## AgRu3Nb2 (R-3m)
PET-OMat-S (machine-learned potential) results
frequency of the lowest Γ-point optical mode (negative values denote imaginary frequencies): -85.23 cm⁻¹

## Tl3AsSe3 (R3m), -1% biaxial strain in the (10-10) plane
GGA-PBE results
frequency of the lowest Γ-point optical mode (negative values denote imaginary frequencies): 17.26 cm⁻¹

## MoSeTe, 2D sheet, +2.4% biaxial strain in its plane
Stillinger-Weber (force field) results
frequency of the lowest Γ-point optical mode (negative values denote imaginary frequencies): 136.4 cm⁻¹

## TaSbMo2O11 (R3m)
PET-OMat-S+D3(BJ) (machine-learned potential) results
frequency of the lowest Γ-point optical mode (negative values denote imaginary frequencies): -57.75 cm⁻¹

## GaInN2 (P3m1)
GGA-PBEsol results
frequency of the lowest Γ-point optical mode (negative values denote imaginary frequencies): 105.7 cm⁻¹

## rutile-type ZrO2, +1% biaxial strain in the (001) plane
GGA-PBEsol results
frequency of the lowest Γ-point optical mode (negative values denote imaginary frequencies): 121.4 cm⁻¹
average high-frequency dielectric constant: 5.133
long-wavelength refractive index n∞ averaged over polarisation directions: 2.266
optical birefringence (extraordinary minus ordinary): 0.144
experiment: unstrained ZrO2 (phase not stated): electronic permittivity 4.8 (refractive index squared), refractive index 2.19 (average index), size of the birefringence 0.07

## YScAlN3 (P3m1)
PET-OMat-S (machine-learned potential) results
frequency of the lowest Γ-point optical mode (negative values denote imaginary frequencies): 139.1 cm⁻¹

## Mg2SnCdS4 (P4/mmm)
MACE-MPA-0 (machine-learned potential) results
frequency of the lowest Γ-point optical mode (negative values denote imaginary frequencies): -36.12 cm⁻¹